Simulation summary

Within transition-state theory on ωB97M(2)//PBE0-D3(BJ), the gas-phase reaction TeH(nPr) → Te + C3H8 (remark: not checked against measurements; the products need a change of spin) is found to have a common logarithm of the unimolecular rate coefficient in the high-pressure limit (s⁻¹), 200 °C of -4.8, a common logarithm of the unimolecular rate coefficient in the high-pressure limit (s⁻¹), 300 °C of -1.6 and a common logarithm of the unimolecular rate coefficient in the high-pressure limit (s⁻¹), 400 °C of 0.6.